HSE06@PBE predicts that a neutral Si-on-Mg antisite (site 1 of 2) in Mg4GeSiO8 in P3m1 (28-atom cell) has a calculated largest eigenvalue gap in the neighborhood of the Fermi level of 2.527 eV and a calculated energy separation between the highest filled and lowest empty states of 2.042 eV.
DFT-PBE predicts that the (11-20) surface plane of ordered Sn0.25Si0.75 in R3m, no. 160 (10.2 Å film, hydrogen-capped) has a calculated minimum direct band gap of 1.028 eV.